Calculated properties

According to rev-vdW-DF2, CH<sub>3</sub>CH<sub>2</sub>C* on Si/Ti-terminated Ti<sub>5</sub>Si<sub>3</sub>(0001) (remark: the program warned about an electronic state) has a net Bader charge of the adsorbate of -1.27 e, a Δφ on adsorption at 1.44 nm² per adsorbate of -0.30 eV and an ω<sub>max</sub> of the adsorbate (harmonic) of 3028 cm⁻¹.
According to r2SCAN ΔSCF on r2SCAN+rVV10 geometries, an F atom (bonded to C; F-C 1.31 Å) of intact adsorbed octafluorocyclobutane on bare β-Si3N4(0001) (coverage 0.67 per nm²) (remark: its lab check passed, but had no case like this; the surface is metastable, as it has a lower form; at best metastable, as a reacted form is lower) has an E<sub>B</sub>(F 1s) (adsorbate-free surface E<sub>vac</sub> = 0, calibrated to one experimental line) of 694.73 eV.
According to HSE06 on r2SCAN geometries, an O atom (bonded to 1 In, 1 Ga and 1 Zn; 3.81 Å from the defect) at interstitial H (charge -1; as a hydroxyl; nearest metals Zn at 2.4 Å, Zn at 2.5 Å, Zn at 2.5 Å, Ga at 2.5 Å and Zn at 2.9 Å) in amorphous In-Ga-Zn oxide (In:Ga:Zn = 1:1:2) (remark: such values missed their lab check; a learned potential made the glass; it may ionize in a larger cell; metals trap two of the electrons, and in HSE06 such forms are almost never as stable as charge +1) has an electric quadrupole coupling constant C_Q of the O-17 nucleus of 4.54 MHz.
According to r2SCAN+rVV10, a single Ti adatom on Pt(111) under 3% of biaxial compression (remark: not checked against measurements; the program warned about an electronic state) has a lowest hopping diffusion barrier of 0.162 eV.
According to PW6B95-D3(BJ)//ωB97X-D3(BJ), the gas-phase reaction TiBr<sub>4</sub> + CH<sub>3</sub>SH → Ti(CH<sub>3</sub>S)Br<sub>3</sub> + HBr (remark: the same calculation in ωB97M-V missed its lab check on transition metals' reaction enthalpies) has a heat of reaction ΔH at 298 K of 42.4 kJ mol⁻¹.
According to HSE06, interstitial Mn in diamond-cubic Ge (Fd-3m) (at the measured lattice, charge +1, spin 2, about C3v symmetry, nucleus: Ge with 4 Ge at 2.43 to 2.44 Å, 5.02 Å from the atom with the most spin, mean of 3 alike) has an atomic spin population (Voronoi partitioning) of 0.009 electrons, a local s-channel spin population (PAW-sphere projection) of 0.002 electrons and a p-orbital spin population in the atom's PAW sphere of 0.006 electrons.
At the HSE06 on r2SCAN geometries level, an O atom (bonded to 2 In and 1 Zn; 3.85 Å from the defect) at an O vacancy with one H 2.3 Å away (charge -1; as H on metal; the missing O was bonded to 1 In and 2 Ga; the metals nearest to the vacant site are Ga at 1.7 Å, In at 1.7 Å, Ga at 2.2 Å, Zn at 3.2 Å and In at 3.2 Å) in amorphous In-Ga-Zn oxide (In:Ga:Zn = 2:1:1) (remark: such values missed their lab check; a learned potential made the glass; it may ionize in a larger cell; metals trap two of the electrons, and in HSE06 such forms are almost never as stable as charge +1) shows an electric quadrupole coupling constant C_Q of the O-17 nucleus of 4.89 MHz.
According to rev-vdW-DF2, an ordered monolayer of the amine C10H6F17N (R-NH2 → RNH2*, R = 1H,1H,2H,2H-perfluorodecyl) on pristine (010) surface of β-Ga<sub>2</sub>O<sub>3</sub> (1.46 molecules per nm², 1 per cell) (remark: this kind of calculation missed its lab check; such tilts were far too large) has a θ<sub>tilt</sub> of the chains (vs surface normal) of 75 °.
According to r2SCAN+rVV10, Be/Ti co-substituted wurtzite AlN with cation-site fractions of 4.17% Be and 4.17% Ti (stress-free, one quasi-random Al44Be2Ti2N48 cell) (remark: the same calculation in HSE06 missed its lab check) has a calculated electronic band gap (counting any defect levels) of 3.3 eV.
At the PBE0-D3(BJ) on r2SCAN+rVV10 geometries level, one HF molecule in amorphous GeSe2 (remark: not checked against measurements; a learned potential made the glass) shows an insertion energy at the most favorable site (from the gas phase, negative when bound, median across 5 cells) of -0.39 eV.
At the transition-state theory on HSE06-D3(BJ)//r2SCAN+rVV10 with a ωB97M-V cluster correction level, the reaction O-Sn(iPr)(NMe2)2* + H2O → O-Sn(iPr)(NMe2)(OH)* + HNMe2 (co-reactant's ligand exchange; following O-H* + Sn(iPr)(NMe2)3 → O-Sn(iPr)(NMe2)2* + HNMe2; the grafted Sn is bonded to one O of the surface) on hydroxylated α-cristobalite SiO<sub>2</sub>(101) (single silanols, 4.9 OH/nm²) (1.63 nm² cell) (remark: r2SCAN+rVV10 missed its lab check on barriers; the products lie above the transition state) shows a log_10 r for barrier crossing from the gas phase (r in s⁻¹ per unoccupied site, p = 1 Torr, T = 400 °C) of 4.6, a log10 of the rate constant (s⁻¹) for reaction from the adsorbed state at 100 °C of 10.1, a log10 of the rate constant (s⁻¹) for reaction from the adsorbed state at 200 °C of 10.5, a log10 of the rate constant (s⁻¹) for reaction from the adsorbed state at 300 °C of 10.8 and a log10 of the rate constant (s⁻¹) for reaction from the adsorbed state at 400 °C of 11.0.
According to rev-vdW-DF2, the reaction Si<sub>2</sub>H<sub>6</sub>* + Cl* → SiH<sub>3</sub>SiH<sub>2</sub>* + HCl* on Si-terminated tetragonal MoSi<sub>2</sub>(112) precovered with 8.1 Cl per nm² (1.24 nm² cell) (remark: this method missed its lab check on clean surfaces' barriers; the surface itself rearranges; the layer has a lower arrangement that the search missed; the barrier may be too high, as the path starts above the reactants' lowest state; the layer rearranges into a higher form than its reference, and a lower one may exist; may include a further rebuilding of the surface) has an E<sub>TS</sub> − E<sub>IS</sub>, with the reactants adsorbed separately as the initial state of 1.89 eV.
At the r2SCAN level, diffusion of the pair of substitutional Cl and a vacancy on Al sites along the Σ5 (310)[001] symmetric tilt grain boundary in L12 Al3Sc (remark: not checked against measurements) shows an energy barrier to migration along [001] of 1.56 eV.
According to ωB97M-V/C-PCM//B3LYP-D4, the aqueous oxidation of the In-As bond of In(OH)2(H2O)-AsH2 (a cluster model of InAs) by H2O2 (3 further explicit waters, etchant at 1 mol/L, multistep oxidation) (remark: this method missed its lab check; probably too high, as this functional overestimates saddles with a long O-O bond; includes the metal's uptake of water; the metal may hold too few waters) has a relative Gibbs energy of transition state 1 with respect to the separated reactants, As-O bond forming, O-O bond breaking and 2 H transfers, at 25 °C of 101.9 kJ mol⁻¹.
At the r2SCAN+rVV10 level, the band of the rock of CH3 bonded to C (mixed with the rock of CH2 bonded to two C; twist of CH2 bonded to two C; one mode per cell) at the reacting site after the step Si-H* + Ru(EtCp)(dmpd) → Si-Ru(EtCp)* + Hdmpd (dmpd = 2,4-dimethylpentadienyl) on Si(100)-(2×1) with the dangling bond of each dimer atom saturated by H (1.2 nm² cell) (remark: the product may have lower forms) shows a weight of the assigned motion in the band of 40 %.
According to HSE06 + one-dimensional multiphonon theory, a complex of Mg incorporated on the Si sublattice and a Si antisite on the C site in 4H-SiC (#186) (on the hexagonal site of Si and the quasi-cubic site of C, net spin 2 μB at charge +2 and 1 μB at charge +1, in a metastable form at charge +2) (remark: it has rearranged away from the named sites; one charge is never the lowest (negative U); depends on where the coupling is taken; such values missed their lab check badly, and real capture can be far faster) has a σ<sub>p</sub> (direct multiphonon, 300 K, q = +1) of 1e-17 cm², a σ<sub>p</sub> (direct multiphonon, 150 K, q = +1) of 1.6e-18 cm², a σ<sub>p</sub> (direct multiphonon, 450 K, q = +1) of 2.6e-17 cm², a hole capture coefficient C<sub>p</sub> at 300 K by direct multiphonon capture, initial charge state +1 of 9.5e-11 cm³/s and an activation energy of the hole capture cross section near 300 K for charge state +1 of 0.06 eV.
According to HSE06, interstitial hydrogen near the interface between GeO<sub>2</sub> and Ge(111) (1.2 Å into the amorphous GeO2 from interface 1, bonded to 1 O at charge +1, bonded to 1 O at charge -1) (remark: one site in one model; the H stays a proton, with its electrons on the stack's own atoms; this method missed its lab check) has an A<sub>iso</sub>(73Ge) of the atom with the highest spin population, q = 0 of -248.6 MHz.
At the r2SCAN on HSE06 geometries level, a complex of Si incorporated on the Al sublattice and Si incorporated on the Al sublattice in θ-Al<sub>2</sub>O<sub>3</sub> (#12) (charge -1, spin 1/2, on the Al site with 4 O at a mean 1.77 Å and the Al site with 6 O at a mean 1.93 Å, about Cs symmetry, nucleus: Al with 6 O at 1.82 to 2.05 Å, 4.78 Å from the atom with the most spin) (remark: this charge is never the stable one) shows an aluminum-27 nuclear quadrupole coupling eQV_zz/h of 4.83 MHz and an atomic spin population (Voronoi partitioning) of 0.008 electrons.
According to r2SCAN-D4/SMD//B3LYP-D4, the Si-O bond-breaking step in wet etching of SiO<sub>2</sub> (modeled by the Si(OH)F<sub>2</sub>-OSiH<sub>3</sub> cluster) by liquid water (1 further explicit water, in pure water, associative path) (remark: this method missed its lab check) has a ΔG‡ at 25 °C (maximum rise in G from the reactants or any prior minimum) of 57.5 kJ mol⁻¹ and a log10 k (Eyring, per bond, k in s⁻¹, 25 °C, pure water) of 2.7.
At the r2SCAN+rVV10 level, a free-standing (111) slab of polar orthorhombic (Pca21) ZrO<sub>2</sub> with 6 cation layers (polar axis c, 1×2 cell, with 2 × (OH⁻ added on the positive face and H⁺ added on the negative face), doped with 2 La for Zr and 1 O vacancy per 92 Å² cell, dopants in the outermost cation layer at the polarization's positive face) (remark: not checked against measurements) shows a solution energy (hexagonal La<sub>2</sub>O<sub>3</sub> consumed, monoclinic ZrO<sub>2</sub> formed) of -1.423 eV per La.
According to transition-state theory on rev-vdW-DF2//r2SCAN+rVV10, the reaction Si2H6(g) → SiH3* + SiH3* (dissociative adsorption; SiH3 goes to the Al atom and SiH3 to the As atom) at two bonded surface atoms (bare Al and bare As) on bare AlAs(110) (1.36 nm² cell) (remark: r2SCAN+rVV10 missed its lab check on barriers) has a log_10 r for barrier crossing from the gas phase (r in s⁻¹ per unoccupied site, p = 1 Torr, T = 400 °C) of -2.9, a log_10 r for barrier crossing from the gas phase (r in s⁻¹ per unoccupied site, p = 1 Torr, T = 550 °C) of -2.0, a log_10 r for barrier crossing from the gas phase (r in s⁻¹ per unoccupied site, p = 1 Torr, T = 700 °C) of -1.3, a log10 of the rate constant (s⁻¹) for reaction from the adsorbed state at 400 °C of 3.3, a log10 of the rate constant (s⁻¹) for reaction from the adsorbed state at 550 °C of 5.0 and a log10 of the rate constant (s⁻¹) for reaction from the adsorbed state at 700 °C of 6.2.
According to rev-vdW-DF2, the band of the antisymmetric Hf-O stretch of OH bonded to two Hf (one mode per cell) at the reacting site before the step O-H* + O-HfCl3* → (O)2HfCl2* + HCl (earlier: HfCl4 binds at O-H and loses Cl as HCl) on a-HfO<sub>2</sub> surface at a coverage of 6.7 OH/nm² (1.2 nm² cell) (remark: such values missed their lab check in r2SCAN+rVV10; one small patch, and a learned potential made the glass) has an ω<sub>harm</sub> of 500 cm⁻¹.
At the r2SCAN level, a Zn atom (bonded to 4 O; 3.72 Å from the defect) at interstitial H (charge -1; as H on metal; nearest metals Zn at 2.0 Å, In at 2.0 Å, Zn at 2.0 Å, Zn at 2.3 Å and Zn at 3.1 Å) in indium zinc oxide (amorphous, 2 In per 1 Zn) (remark: not checked against measurements; a learned potential made the glass; it may ionize in a larger cell; usually not the lowest form at this charge; without the cell's charged background, about 0.2 eV higher per unit of positive charge; with the core hole its sign may differ) shows an initial-state ΔBE(Zn 1s) vs. the Zn mean in the defect-free film of -0.49 eV and an initial-state contribution to the Zn 1s binding energy shift, referenced to the same atom with no defect present of 0.06 eV.
According to LAK on r2SCAN geometries, an O atom (bonded to 4 In; 2.47 Å from the defect) at interstitial H (charge +1; as a hydroxyl; nearest metals In at 2.4 Å, Zn at 2.5 Å, In at 2.6 Å, In at 2.7 Å and In at 3.0 Å) in a-In–Ga–Zn–O with cation ratio In:Ga:Zn = 5:1:6 (remark: such values missed their lab check; a learned potential made the glass) has an electric quadrupole coupling constant C_Q of the O-17 nucleus of 2.70 MHz.
According to rev-vdW-DF2, the reaction Ru(hfac)2(CO)2* → Ru(hfac)(CO)2* + hfac* on Ru(0001) precovered with 0.6 hfac per nm² (1.59 nm² cell, hfac: hexafluoroacetylacetonate) (remark: this method missed its lab check on clean surfaces' barriers; an adsorbed state may be short-lived; DFT didn't follow the whole path) has an activation energy from the adsorbed reactant of 0.99 eV.
According to ωB97M-V/SMD//B3LYP-D4, the aqueous cleavage of the Si-O bond of Si(CH3)2(OH)-OSiH3 (a cluster model of a low-k organosilicate) by two HF (3 further explicit waters, etchant at 1 mol/L, its parts already together, associative path) (remark: this method missed its lab check) has a ΔE<sub>elec</sub> of the reactant complex vs. separated reactants of -32.8 kJ mol⁻¹, a ΔE<sub>elec</sub> of TS1 (Si–F formation, 4 H transfers) vs. separated reactants of 16.0 kJ mol⁻¹, an electronic energy of the intermediate (IM, adduct) relative to the separated-reactant asymptote of -12.3 kJ mol⁻¹, an electronic energy of TS2 (Si–O bond cleavage and 2 H transfers) relative to separated reactants of 7.3 kJ mol⁻¹ and an electronic energy ΔE of the product complex referenced to the free reactants of -39.8 kJ mol⁻¹.
At the HSE06-D3(BJ)//r2SCAN+rVV10 level, the etch reaction GaF3(s) + 2 iPrOH(g) → GaF(OiPr)2(g) + 2 HF(g) of bulk GaF<sub>3</sub> crystal (R-3c) (remark: only r2SCAN+rVV10 has a lab check's verdict) shows a ΔE<sub>rxn</sub> per atom removed (overall reaction) of 2.89 eV.
According to a collision-limit estimate on PBE0-D3(BJ), the gas-phase reaction Bi(CF3)3 → Bi(CF3)2 + CF3 (remark: not checked against measurements) has an upper-bound log10 k(p→∞) at 200 °C, with k in s⁻¹ of -0.6.
According to r2SCAN+rVV10, a single NO molecule on suspended graphene with one H-terminated nanopore (one six-atom ring missing, one H on each of 6 rim atoms) (at the transition state for passing through) has a maximum guest harmonic frequency in the rigid-sheet approximation of 1569 cm⁻¹, a frozen-sheet ν̃_harm of the 2nd highest guest mode of 279 cm⁻¹, a fixed-sheet ν̃_harm of the 3rd highest guest mode of 256 cm⁻¹, a 4th highest harmonic vibrational frequency of the guest with the sheet fixed of 227 cm⁻¹, a 5th highest harmonic vibrational frequency of the guest with the sheet fixed of 168 cm⁻¹ and an imaginary frequency along the path in the rigid-sheet approximation of 105 cm⁻¹.
At the HSE06 level, the nitrogen vacancy with an added oxygen atom near the interface of SiO<sub>2</sub> deposited on the polar faces of Al<sub>0.25</sub>Ga<sub>0.75</sub>N (1.3 Å into the Al0.25Ga0.75N from interface 1, the metal face, (0001), of Al0.25Ga0.75N against SiO2) (remark: one site in one model) shows a total spin moment in charge state 0 of 1 μB, a distance from the O atom to its nearest bonded neighbor, Al, in the 0 charge state of 1.897 Å, an intrinsic atomic orbital (IAO) partial charge of O in charge state 0 of -0.75 e and a Hirshfeld spin moment of the Ga atom carrying the most spin, charge state 0 of 0.54 μB.
At the binary-encounter-Bethe (BEB) theory on G0W0 levels//ωB97X-D3(BJ) level, gaseous GeMe2Br2 (name: dibromodimethylgermane) (remark: not checked against measurements) shows an electron-impact ionisation rate coefficient for Maxwellian electrons at kT = 2 eV of 5.2e-16 m³/s, an electron-impact ionisation rate coefficient for Maxwellian electrons at kT = 3 eV of 4.4e-15 m³/s, an electron-impact ionisation rate coefficient for Maxwellian electrons at kT = 5 eV of 2.8e-14 m³/s and an electron-impact ionisation rate coefficient for Maxwellian electrons at kT = 10 eV of 1.4e-13 m³/s.
At the r2SCAN on HSE06 geometries level, Co incorporated on the Si sublattice in Si<sub>2</sub>N<sub>2</sub>O (#36) (charge +1, spin 3, about C1 symmetry, nucleus: N with 2 Si at 1.75 to 1.76 Å and 1 Co at 1.90 Å, 1.9 Å from the atom with the most spin) (remark: in a test radical the isotropic part was over 25% off the all-electron value) shows a ¹⁴N isotropic hyperfine coupling constant of 12.2 MHz and a dipolar hyperfine coupling T of ¹⁴N (A∥ = A<sub>iso</sub> + 2T) of 3.55 MHz.